Calculated properties

crystal, symmetry, system, functional, remark, surface formation energy [J/m2], measured
IrNi2Sb6 (11-20), "P-31m, No. 162", 6.6 Å film, DFT-r2SCAN, -, 1.1, -
La2Ni2In (100), "P4/mbm, No. 127", 7.5 Å film, WC, doubtful: it includes the strain energy of another functional's geometry, 1.4, -
Al5P2As3 (100), "C2, No. 5", 4.4 Å film, r²SCAN+D4, -, 1.7, -
Pd3AsSe (001), "C2/m, No. 12", 12.8 Å film, DFT-PBEsol, -, 0.6, -
alpha-dimagnesium tricarbide (001), -, 3.7 Å film, DFT (LDA), doubtful: it includes the strain energy of another functional's geometry, 1.1, -
Cd2HgS3 (010), "Cmc21, No. 36", 7.2 Å film, DFT-r2SCAN, -, 0.3, -
4H-metallic silver (11-20), "P63/mmc, No. 194", 4.3 Å film, DFT-r2SCAN, -, 1.1, Ag (Fm-3m): mean surface energy 1.1 J/m²
Pd6Au3In2Sb, Immm, "(001) surface, 6.4 Å film", DFT-PBEsol, -, 1.3, -
Pt2Si3 (10-10), "P63/mmc, No. 194", 6.8 Å film, DFT-r2SCAN, -, 1.9, -
Ni2SnSb (11-20), "P-6m2, No. 187", 5.9 Å film, DFT (LDA), doubtful: it includes the strain energy of another functional's geometry, 1.4, -
Au3Sn2 (010), "Fdd2, No. 43", 7.0 Å film, DFT (LDA), doubtful: it includes the strain energy of another functional's geometry, 1.0, -
Rh4PtAl5 (110), "P4/mmm, No. 123", 6.2 Å film, DFT-PBEsol, -, 2.0, -
CoNiAs (010), "Pnma, No. 62", 7.0 Å film, DFT-r2SCAN, -, 1.7, -
CaAg3Ga3 (010), "P21/m, No. 11", 4.4 Å film, DFT-r2SCAN, doubtful: it includes the strain energy of another functional's geometry, 0.8, -
Ba5Mg4Ga (101), "P4/mmm, No. 123", 8.1 Å film, HSEsol+SOC, doubtful: it includes the strain energy of another functional's geometry, 0.5, -
BaAgInP2 (110), "C2/m, No. 12", 8.1 Å film, PET-OMat-S (machine-learned potential), -, 0.5, -